Calculated properties

Calculations on the reaction Ru(C2H5)Cp(CO)2* + O* → Ru(cyclo[CCHCHCHCH])(C2H5)(CO)2* + OH* on Ru(10-15) precovered with 5.9 O per nm² (slab area 1.69 × 10⁻¹⁴ cm² per cell) with rev-vdW-DF2 (remark: this method missed its lab check on clean surfaces' barriers; the layer rearranges into a higher form than its reference, and a lower one may exist; the barrier may be far too high, as the path may not begin at the reactant's lowest pose; the search may have missed a lower arrangement of the layer) yield a barrier height from the separately adsorbed reactants of 2.02 eV. With rev-vdW-DF2, we obtain for the reaction Si2H6* + I* → SiH3SiH2* + HI* on Mo/Si-terminated tetragonal MoSi2(110) (remark: this method missed its lab check; an adsorbate has partly split) a barrier height from the separately adsorbed reactants of 1.08 eV.